Ni (Fm-3m), in tension along [110], other stresses relaxed
functional: PBEsol
minimum Ni–Ni distance at maximum stress among atoms that are neighbors in the unstrained crystal: 2.44 Å
longest Ni–Ni bond length at peak stress (bonds as defined in the unstrained crystal): 2.66 Å